DFT results

With LC-ωPBE-D3(BJ)/SMD//B3LYP-D4, we obtain for the breaking of the Si-Ge bond in a cluster model of SiGe, SiH(GeH3)(SiH3)-GeH3, on reaction with F⁻ in the aqueous phase (with 3 extra explicit water molecules and 1 M etchant, via an associative route) (remark: this method missed its lab check) a Gibbs energy of the reactant complex relative to the separated reactants (25 °C) of 35.0 kJ/mol, a Gibbs energy of the first transition state relative to the separated reactants (Si-F forms, 25 °C) of 69.8 kJ/mol, a Gibbs energy of the first intermediate relative to the separated reactants (adduct, 25 °C) of 65.5 kJ/mol, a Gibbs energy of the second intermediate relative to the separated reactants (with the bond broken and a new group on the center, 25 °C) of 100.8 kJ/mol, a Gibbs energy of the third transition state relative to the separated reactants (Si-O forms and H transfer, 25 °C) of 114.9 kJ/mol and a Gibbs energy of the product complex relative to the separated reactants (25 °C) of 13.2 kJ/mol.
Calculations on the aqueous cleavage of the Nb-N bond of NbO(OH)2-NHNbO(OH)2 (a cluster model of the oxidised surface of a nitride of Nb) by OH⁻ (3 further explicit waters, etchant at 1 mol/L, hydrolysis) with LC-ωPBE-D3(BJ)/SMD//B3LYP-D4 (remark: this method missed its lab check; includes the metal's uptake of water; the metal may hold too few waters; forms with a further bridge, which can be much lower, were left out) yield a Gibbs energy of the reactant complex relative to the separated reactants (25 °C) of -120.2 kJ/mol, a Gibbs energy of the transition state relative to the separated reactants (Nb-N breaks, 25 °C) of -63.3 kJ/mol and a Gibbs energy of the product complex relative to the separated reactants (25 °C) of -149.8 kJ/mol.
Calculations on the breaking of the Si-O bond in a cluster model of SiO2, Si(OH)F2-OSiH3, on reaction with HF2⁻ in the aqueous phase (with 3 extra explicit water molecules and 1 M etchant, via an associative route) with ωB97M-V/C-PCM//B3LYP-D4 (remark: this method missed its lab check) yield a Gibbs energy of the reactant complex relative to the separated reactants (25 °C) of 14.7 kJ/mol, a Gibbs energy of the first transition state relative to the separated reactants (Si-F forms, 25 °C) of 29.8 kJ/mol, a Gibbs energy of the first intermediate relative to the separated reactants (adduct, 25 °C) of -5.1 kJ/mol, a Gibbs energy of the second transition state relative to the separated reactants (Si-F forms and H transfer, 25 °C) of 29.3 kJ/mol, a Gibbs energy of the second intermediate relative to the separated reactants (adduct, 25 °C) of 17.4 kJ/mol and a Gibbs energy of the third intermediate relative to the separated reactants (adduct, 25 °C) of -0.7 kJ/mol.
Calculations on the aqueous cleavage of the Si-N bond of Si(OH)2-NH in the ring Si(OH)2NH(SiH2NH)2 (a cluster model of silicon nitride) by water (pure water, 3 explicit water molecules added, direct reaction, no adduct formed) with ωB97M-V/C-PCM//B3LYP-D4 (remark: this method missed its lab check) yield a Gibbs energy of the reactant complex relative to the separated reactants (25 °C) of 15.4 kJ/mol, a Gibbs energy of the transition state relative to the separated reactants (Si-O forms, Si-N breaks and 3 H transfers, 25 °C) of 101.7 kJ/mol and a Gibbs energy of the product complex relative to the separated reactants (25 °C) of -26.3 kJ/mol.
With r²SCAN-D4/SMD//B3LYP-D4, we obtain for the breaking of the Ge-Sn bond in a cluster model of GeSn, GeH2(OH)-SnH3, on reaction with HF2⁻ in the aqueous phase (direct mechanism with no adduct intermediate, 3 additional explicit waters, etchant concentration 1 mol/L) (remark: this method missed its lab check) a Gibbs energy of the reactant complex relative to the separated reactants (25 °C) of 18.1 kJ/mol, a Gibbs energy of the first intermediate relative to the separated reactants (with the bond broken and a new group on the center, 25 °C) of 79.4 kJ/mol, a Gibbs energy of the second transition state relative to the separated reactants (Ge-F forms and H transfer, 25 °C) of 75.7 kJ/mol, a Gibbs energy of the second intermediate relative to the separated reactants (with the bond broken and a new group on the center, 25 °C) of 77.2 kJ/mol, a Gibbs energy of the third transition state relative to the separated reactants (H transfer, 25 °C) of 87.0 kJ/mol and a Gibbs energy of the product complex relative to the separated reactants (25 °C) of 14.8 kJ/mol.
Calculations on the cleavage of the Si–N bond of the silicon nitride cluster model Si(OH)3-NHSiH3 by HCl in aqueous solution (reactants plus 3 explicit H2O, preformed etchant complex conc. 1 M, associative mechanism) with ωB97M-V/C-PCM//B3LYP-D4 (remark: this method missed its lab check) yield a Gibbs energy of the reactant complex relative to the separated reactants (25 °C) of -5.4 kJ/mol, a Gibbs energy of the first transition state relative to the separated reactants (Si-Cl forms, 25 °C) of 24.4 kJ/mol, a Gibbs energy of the intermediate relative to the separated reactants (adduct, 25 °C) of 20.7 kJ/mol, a Gibbs energy of the second transition state relative to the separated reactants (Si-N breaks, 25 °C) of 42.6 kJ/mol and a Gibbs energy of the product complex relative to the separated reactants (25 °C) of 5.3 kJ/mol.
With ωB97M-V/C-PCM//B3LYP-D4, we obtain for the aqueous cleavage of the Si-N bond of Si(OSiH3)2(NH2)-NHSiH3 (a cluster model of silicon oxynitride) by acid hydrolysis with H3O⁺ (3 further explicit waters, etchant at 1 mol/L, associative path) (remark: this method missed its lab check) a Gibbs energy of the reactant complex relative to the separated reactants (25 °C) of -0.4 kJ/mol, a Gibbs energy of the first transition state relative to the separated reactants (Si-O forms, 25 °C) of 17.4 kJ/mol, a Gibbs energy of the first intermediate relative to the separated reactants (adduct, 25 °C) of -1.7 kJ/mol, a Gibbs energy of the second intermediate relative to the separated reactants (adduct, 25 °C) of 21.9 kJ/mol, a Gibbs energy of the third transition state relative to the separated reactants (H transfer, 25 °C) of 21.1 kJ/mol and a Gibbs energy of the third intermediate relative to the separated reactants (adduct, 25 °C) of -29.3 kJ/mol.
With r²SCAN-D4/SMD//B3LYP-D4, we obtain for the Si–C cleavage reaction of Si(CH2SiH3)(OH)2-CH2SiH3 (a cluster modeling SiC or SiCO) with HF in water (3 extra explicit H2O, [etchant] = 1 M, dissociative mechanism) (remark: this method missed its lab check) a Gibbs energy of the reactant complex relative to the separated reactants (25 °C) of 15.5 kJ/mol, a Gibbs energy of the first transition state relative to the separated reactants (Si-C breaks and H transfer, 25 °C) of 133.2 kJ/mol, a Gibbs energy of the first intermediate relative to the separated reactants (with the bond broken and nothing in its place, 25 °C) of 92.6 kJ/mol, a Gibbs energy of the second transition state relative to the separated reactants (2 H transfers, 25 °C) of 105.6 kJ/mol, a Gibbs energy of the second intermediate relative to the separated reactants (with the bond broken and nothing in its place, 25 °C) of 108.6 kJ/mol and a Gibbs energy of the product complex relative to the separated reactants (25 °C) of -88.4 kJ/mol.